Formula & Space group & Case & Method & Calculated band gap [eV] \\
\hline
Si$_{3}$CGe$_{2}$ & No. 44 & (001) plane strained biaxially by +3% & PBE & 0.00 \\
InGa$_{2}$As$_{3}$ & No. 44 & (010) plane strained biaxially by +0.5% & PBE & 0.00 \\